First-principles data

According to r²SCAN+rVV10, a surface Ir atom (bonded to 9 Ir, and to O of the adsorbate; 0.1 Å above the adsorbate-free surface's top heavy atom; one of 3 alike) beside intact adsorbed Ti(OMe)4 on pristine Ir(111) (at a coverage of 0.98/nm²) has a shortest bond length Ir-Ir of 2.70 Å, a longest bond length Ir-Ir of 2.78 Å and a bond length Ir-O (to the adsorbate) of 2.13 Å.